Compound	Symmetry	Method	Result
LaTaIr₂Al	I4̄m2	r2SCAN meta-GGA	shortest Ir–Al bond length 2.58 Å; shortest Ta–Ir bond length 2.58 Å; shortest La–Ir bond length 3.25 Å
Li3Dy2ErS6	C2/m	r2SCAN meta-GGA	shortest Er–S bond length 2.71 Å; shortest Li–S bond length 2.71 Å; shortest Dy–S bond length 2.73 Å
C₄H₈Br₂CdN₈	P2₁/c	r2SCAN+rVV10	shortest N–H bond length 1.01 Å; shortest C–N bond length 1.18 Å; shortest Cd–N bond length 2.31 Å; shortest H–Br bond length 2.41 Å
ScRhB4	Cmmm	r2SCAN meta-GGA	shortest B–B bond length 1.69 Å; shortest Rh–B bond length 2.20 Å; shortest Sc–B bond length 2.53 Å
Cs₂NaPO₄	P2₁/m	r2SCAN meta-GGA	shortest P–O bond length 1.55 Å; shortest Na–O bond length 2.31 Å; shortest Cs–O bond length 3.01 Å
BaPd₄Sn₄	I4/m	r2SCAN meta-GGA	shortest Pd–Sn bond length 2.64 Å; shortest Ba–Pd bond length 3.43 Å
Y₂In₃Ge	Pmm2	r2SCAN meta-GGA	shortest In–Ge bond length 2.64 Å; shortest In–In bond length 2.75 Å; shortest Y–Ge bond length 3.13 Å; shortest Y–In bond length 3.17 Å
Y₅Sb₂P	Pnma	r2SCAN+rVV10	shortest Y–P bond length 2.70 Å; shortest Y–Sb bond length 3.10 Å
Ba₃AuGa	Fmmm	r2SCAN meta-GGA	shortest Ga–Ga bond length 2.55 Å; shortest Ba–Au bond length 3.29 Å; shortest Ba–Ba bond length 3.52 Å
Sr₃Ir₃Ga₈	Immm	r2SCAN meta-GGA	shortest Ir–Ga bond length 2.52 Å; shortest Sr–Ga bond length 3.12 Å
Cs₃Ac₃PuO₈	R3̄m	r2SCAN meta-GGA	shortest Pu–O bond length 2.28 Å; shortest Ac–O bond length 2.50 Å; shortest Cs–O bond length 3.17 Å
Y₅BiP₆	C2/m	r2SCAN meta-GGA	shortest Y–P bond length 2.81 Å; shortest Bi–P bond length 2.90 Å